ordered Cd₀.₂₅Zn₀.₇₅O [Pmn2₁, no. 31] by r²SCAN -> electric field gradient V_zz at Cd 2.04 ×10²¹ V/m², asymmetry parameter η of the Cd EFG tensor 0.26
NaCu₂F₈ (sodium copper fluoride) [C2/m, no. 12] by HSE -> computed band gap E_g 0.00 eV
CaSiB [P6̄m2, no. 187] by r²SCAN -> occupation n_3p per Si atom 3.0, centroid of the occupied Si 3p PDOS (E_F = 0) -4.00 eV, occupation n_2p per B atom 3.1, centroid of the occupied B 2p PDOS (E_F = 0) -3.75 eV
Mg₄In₇Bi intermetallic [C2/m, no. 12] by r²SCAN -> modulus of rigidity 9.5 GPa, elastic modulus 26.5 GPa, ν 0.40, ρ_calc 6.17 g cm⁻³, bulk modulus −V(∂P/∂V) 41.6 GPa, universal anisotropy index (5G_V/G_R + K_V/K_R − 6) 1.5
Sc₃Mg₃PdAu₂ intermetallic [P6̄2m, no. 189] by r²SCAN -> elastic constant C11 105 GPa, elastic constant C12 75.9 GPa, elastic constant C13 81.8 GPa, elastic constant C33 89.1 GPa, elastic constant C44 40.6 GPa
ordered Rb₀.₂₅K₀.₇₅Br [Cmmm, no. 65] by r2SCAN+rVV10 -> average Rb Bader charge 0.83 e, average K Bader charge 0.84 e, average Br Bader charge -0.84 e
Sm₃Co₂Ge₄ (samarium cobalt germanide) [C2/m, no. 12] by r²SCAN -> elastic constant C44 49.1 GPa, elastic constant C55 50.6 GPa, elastic constant C66 74.5 GPa, elastic constant C15 13.2 GPa, elastic constant C25 6.3 GPa, elastic constant C35 -13.7 GPa
ZnGa₅O₈ (zinc gallium oxide) [F4̄3m, no. 216] by r²SCAN -> occupation n_2p per O atom 5.0, centroid of the occupied O 2p PDOS (E_F = 0) -7.34 eV
K3GaH6 [Cmc21] by r²SCAN -> average volume per atom 17.4 Å³/atom
Mg₃TiRh₄ intermetallic [R3̄m, no. 166] by r²SCAN -> ΔH_f -0.69 eV atom⁻¹
La2Te3 [Pnma] by HSE -> computed direct band gap 0.55 eV, computed electronic band gap E_g with SOC included 0.37 eV, computed direct band gap with SOC 0.37 eV [expt.: La2Te3 (I-43d): band gap = 1.4 eV]
AcAu3Sc4O12 [Im-3] by HSE -> computed band gap E_g 3.35 eV
Ca₂Cu₆Sb₅ (calcium copper antimonide) [I4/mmm, no. 139] by r²SCAN -> Drude plasma frequency 3.12 eV, root mean square (RMS) electron velocity on the Fermi surface 5.97 ×10⁵ m/s, product of resistivity and mean free path 32.4 ×10⁻¹⁶ Ω m², smallest intraband plasma frequency 2.69 eV, largest principal value of ω_p 3.32 eV, figure of merit ρλ along the optimal transport axis 29.6 ×10⁻¹⁶ Ω m²
In₃CrO₆ (indium chromium oxide) [R3̄, no. 148] by r2SCAN+U -> avg. Bader vol. (In) 12.2 Å3, avg. Bader vol. (Cr) 7.8 Å3, avg. Bader vol. (O) 13.0 Å3
BaPt(AsO₄)₂ [C2/m, no. 12] by r2SCAN shifted to the HSE06 gap -> static refractive index n(0) 1.92, electronic part of the relative permittivity (ε_el) 3.69, index of refraction at 589 nm 1.96, long-wavelength birefringence 0.067, birefringence at a wavelength of 589 nm 0.072, V-number 30
Na₅NpTe₄ (sodium neptunium telluride) [Immm, no. 71] by r2SCAN+rVV10 -> minimum Na–Te interatomic distance 3.00 Å, minimum Np–Te interatomic distance 3.20 Å
CaV₂TeO₈ [C2/m, no. 12] by r²SCAN -> electric field gradient V_zz at Ca 3.27 ×10²¹ V/m², asymmetry parameter η of the Ca EFG tensor 0.53, modulus of the calcium nuclear quadrupole coupling e²Qq/h 3.23 MHz, highest zero-field quadrupole resonance frequency of the Ca nuclei 0.671 MHz, electric field gradient V_zz at V 1.73 ×10²¹ V/m², asymmetry parameter η of the V EFG tensor 0.33
FeRhIr2 [I4/mmm] by r²SCAN -> ρ × λ (worst axis) 8.48 ×10⁻¹⁶ Ω m², transport spin polarisation 5 %
Dy₃Co₆Sn₅ intermetallic [Immm, no. 71] by r²SCAN -> nearest-neighbour spacing d(Co–Co) 2.52 Å, minimum Co–Sn interatomic distance 2.57 Å, minimum Dy–Co interatomic distance 3.00 Å
CaNi₂O₃(O₂) [Pmmn, no. 59] by r2SCAN+U -> VB1–VB2 splitting in the spin channel of the VBM 0.00 eV
Sr5ZrTi4O15 [Cmmm] by r2SCAN shifted to the HSE06 gap -> a-axis refractive index at 589 nm 2.25, refractive index along the b axis at 589 nm 2.25, refractive index along the c axis at 589 nm 2.24
Y₂AgCuO₄ (yttrium silver copper oxide) [P6̄m2, no. 187] by r2SCAN shifted to the HSE06 gap -> threshold energy for direct absorption of 1 per micrometer 4.02 eV, computed onset–gap separation (E_onset − E_gap) 0.61 eV, threshold energy for direct absorption of 10 per micrometer 4.28 eV, direct absorption coefficient at 589 nm 0.00 per μm, maximum theoretical PV efficiency for a 0.5-micrometer-thick absorber (direct absorption only) 0.0 %
C₁₄H₁₄Cl₂N₂OZn [P1̄, no. 2] by r2SCAN+rVV10 -> occupation n_2p per N atom 3.6, mean energy of the filled nitrogen 2p states measured from the valence band edge -4.98 eV, occupation n_1s per H atom 0.7, mean energy of the filled hydrogen 1s states measured from the valence band edge -5.67 eV, occupation n_3d per Zn atom 10, mean energy of the filled zinc 3d states measured from the valence band edge -5.46 eV
In₂NpBr₄F₂ [C2/m, no. 12] by r2SCAN+rVV10 -> hole effective mass at 24° from the c axis 0.99 m0, m_h* (∥ b) 1.3 m0, hole effective mass along a direction 6° from [101] 2.5 m0